| compound | system | functional | remark | mean distance from Si to 2 O neighbours (for the defect's Si) [Å] | net spin moment [μB] |
|---|---|---|---|---|---|
| hexagonal lanthanum oxide | Si-Sr pair (Si_La–Sr_La), charge -2, C1 symmetry | DFT (r2SCAN) | the structure may be metastable in r2SCAN | 1.715 | 0 |